Compound, Space group, System, Functional, Remark, Result
YNi4Cu, #216, -, SevenNet-0 (machine-learned potential), -, arithmetic mean of the Voigt and Reuss shear moduli 39.60 GPa; modulus of elasticity (Hill average) 109.3 GPa; c11 196.0 GPa; c12 130.9 GPa; c44 45.16 GPa; Hill-averaged Poisson ratio 0.381
Ag3CuAl2, P3m1, -, PET-OMat-S (machine-learned potential), -, arithmetic mean of the Voigt and Reuss shear moduli 27.52 GPa; modulus of elasticity (Hill average) 75.09 GPa; c11 130.4 GPa; c12 72.24 GPa; c13 67.79 GPa; c33 157.1 GPa
RbTlS5, Cm, -, MACE-MPA-0 (machine-learned potential), doubtful: it relaxed to a cell whose proportions differ from the given one's by over 8%, arithmetic mean of the Voigt and Reuss shear moduli 3.14 GPa; modulus of elasticity (Hill average) 7.96 GPa; Hill-averaged Poisson ratio 0.267; polycrystalline longitudinal elastic wave velocity v_l 1.744 km/s; transverse acoustic velocity v_T in polycrystalline form 0.984 km/s; Θ_D (elastic) 101.7 K
ScMn3Pb2, #164, -, MACE-MPA-0 (machine-learned potential), not the ground state, arithmetic mean of the Voigt and Reuss shear moduli 31.12 GPa; modulus of elasticity (Hill average) 80.52 GPa; Γ-point frequency of the computational cell's topmost phonon branch 187.0 1/cm; Hill-averaged Poisson ratio 0.294; polycrystalline longitudinal elastic wave velocity v_l 3.479 km/s; transverse acoustic velocity v_T in polycrystalline form 1.880 km/s
cotunnite-type MgH2, -, -, PBEsol, -, arithmetic mean of the Voigt and Reuss shear moduli 33.31 GPa; modulus of elasticity (Hill average) 85.58 GPa; Hill-averaged Poisson ratio 0.284; polycrystalline longitudinal elastic wave velocity v_l 7.836 km/s; transverse acoustic velocity v_T in polycrystalline form 4.300 km/s
BeSiAs2, Pna21, -, SevenNet-0 (machine-learned potential), -, arithmetic mean of the Voigt and Reuss shear moduli 23.08 GPa; modulus of elasticity (Hill average) 62.21 GPa; Hill-averaged Poisson ratio 0.348; polycrystalline longitudinal elastic wave velocity v_l 4.965 km/s; transverse acoustic velocity v_T in polycrystalline form 2.398 km/s; Θ_D (elastic) 299.0 K
TaTi2MoP4, #25, -, PET-OMat-S (machine-learned potential), -, arithmetic mean of the Voigt and Reuss shear moduli 96.16 GPa; modulus of elasticity (Hill average) 239.7 GPa; Hill-averaged Poisson ratio 0.246; polycrystalline longitudinal elastic wave velocity v_l 6.511 km/s; transverse acoustic velocity v_T in polycrystalline form 3.777 km/s; Θ_D (elastic) 502.8 K
Co3PtNi2, #156, -, PET-OMat-S (machine-learned potential), -, arithmetic mean of the Voigt and Reuss shear moduli 101.4 GPa; modulus of elasticity (Hill average) 258.6 GPa; c11 366.8 GPa; c12 131.6 GPa; c13 94.42 GPa; c33 358.0 GPa
Ag2ScAlO4, #187, "SL with (m, n) = (2, 2)", PET-OMat-S+D3(BJ) (machine-learned potential), -, arithmetic mean of the Voigt and Reuss shear moduli 36.71 GPa; modulus of elasticity (Hill average) 101.2 GPa; Hill-averaged Poisson ratio 0.378
In4GaPSb4, #160, -, PET-OMAD-S (machine-learned potential), -, arithmetic mean of the Voigt and Reuss shear moduli 21.80 GPa; modulus of elasticity (Hill average) 56.35 GPa; c11 77.73 GPa; c12 29.56 GPa; c13 26.19 GPa; c33 88.15 GPa
NbTa2Mo, #225, -, PET-MAD-S 1.6 (machine-learned potential), -, arithmetic mean of the Voigt and Reuss shear moduli 37.93 GPa; modulus of elasticity (Hill average) 104.7 GPa; c11 191.2 GPa; c12 122.9 GPa; c44 40.71 GPa; Hill-averaged Poisson ratio 0.380
LaAgOS, P4/nmm, -, r2SCAN, -, arithmetic mean of the Voigt and Reuss shear moduli 38.31 GPa; modulus of elasticity (Hill average) 99.07 GPa; c11 158.8 GPa; c12 55.07 GPa; c13 53.75 GPa
AlGa3TiO8, #8, -, SevenNet-0 (machine-learned potential), -, arithmetic mean of the Voigt and Reuss shear moduli 68.54 GPa; modulus of elasticity (Hill average) 178.4 GPa; Γ-point frequency of the computational cell's topmost phonon branch 746.0 1/cm; Ga4TiO8–Al4TiO8 mixing energy (C2/m endmembers as reference) -0.799 meV per atom; Hill-averaged Poisson ratio 0.302; polycrystalline longitudinal elastic wave velocity v_l 7.193 km/s
RbKAuAs, #40, -, PBEsol, -, arithmetic mean of the Voigt and Reuss shear moduli 9.27 GPa; modulus of elasticity (Hill average) 24.29 GPa; Hill-averaged Poisson ratio 0.310; polycrystalline longitudinal elastic wave velocity v_l 2.491 km/s; transverse acoustic velocity v_T in polycrystalline form 1.308 km/s
Au2HgSiTe4, I-42m, -, PBEsol, -, arithmetic mean of the Voigt and Reuss shear moduli 15.66 GPa; modulus of elasticity (Hill average) 42.88 GPa; c11 68.96 GPa; c12 47.45 GPa; c13 49.48 GPa; c33 62.30 GPa
CsTlTiF6, P312, -, PET-MAD-S 1.6 (machine-learned potential), -, arithmetic mean of the Voigt and Reuss shear moduli 6.33 GPa; modulus of elasticity (Hill average) 16.96 GPa; c11 39.72 GPa; c12 30.11 GPa; c13 10.90 GPa; c33 13.85 GPa
PdNi5, Cmmm, -, EAM (force field), -, arithmetic mean of the Voigt and Reuss shear moduli 69.70 GPa; modulus of elasticity (Hill average) 183.7 GPa; Hill-averaged Poisson ratio 0.318; polycrystalline longitudinal elastic wave velocity v_l 5.238 km/s; transverse acoustic velocity v_T in polycrystalline form 2.706 km/s; Θ_D (elastic) 398.2 K
NaAgGa2Te4, #82, -, MACE-MPA-0 (machine-learned potential), -, arithmetic mean of the Voigt and Reuss shear moduli 9.21 GPa; modulus of elasticity (Hill average) 24.93 GPa; Γ-point frequency of the computational cell's topmost phonon branch 185.6 1/cm; Hill-averaged Poisson ratio 0.353; polycrystalline longitudinal elastic wave velocity v_l 2.900 km/s; transverse acoustic velocity v_T in polycrystalline form 1.382 km/s
YNi2GeP, #107, -, PET-OMat-S (machine-learned potential), -, arithmetic mean of the Voigt and Reuss shear moduli 60.92 GPa; modulus of elasticity (Hill average) 157.6 GPa; c11 209.4 GPa; c12 59.67 GPa; c13 103.2 GPa; c33 200.4 GPa
CsRbLi4P2, #25, -, PET-MAD-S 1.6+D3(BJ) (machine-learned potential), -, arithmetic mean of the Voigt and Reuss shear moduli 15.13 GPa; modulus of elasticity (Hill average) 37.11 GPa; Γ-point frequency of the computational cell's topmost phonon branch 493.0 1/cm; Hill-averaged Poisson ratio 0.226; polycrystalline longitudinal elastic wave velocity v_l 3.965 km/s; transverse acoustic velocity v_T in polycrystalline form 2.358 km/s
Mg3ZnO, #221, -, SevenNet-0 (machine-learned potential), -, arithmetic mean of the Voigt and Reuss shear moduli 54.28 GPa; modulus of elasticity (Hill average) 125.5 GPa; c11 159.3 GPa; c12 11.63 GPa; c44 44.10 GPa; Hill-averaged Poisson ratio 0.156
KLiTa2O6, #225, -, optPBE-vdW, -, arithmetic mean of the Voigt and Reuss shear moduli 114.9 GPa; modulus of elasticity (Hill average) 287.6 GPa; Γ-point frequency of the computational cell's topmost phonon branch 930.1 1/cm; Hill-averaged Poisson ratio 0.252; polycrystalline longitudinal elastic wave velocity v_l 7.281 km/s; transverse acoustic velocity v_T in polycrystalline form 4.193 km/s
PdPtBr6, #148, -, PET-OMat-S (machine-learned potential), -, arithmetic mean of the Voigt and Reuss shear moduli 7.28 GPa; modulus of elasticity (Hill average) 19.81 GPa; c11 29.00 GPa; c12 13.80 GPa; c13 22.48 GPa; c33 56.08 GPa
Ru2Pt3Ag, #123, -, MACE-MPA-0 (machine-learned potential), -, arithmetic mean of the Voigt and Reuss shear moduli 93.76 GPa; modulus of elasticity (Hill average) 245.6 GPa; c11 408.9 GPa; c12 105.8 GPa; c13 159.8 GPa; c33 281.0 GPa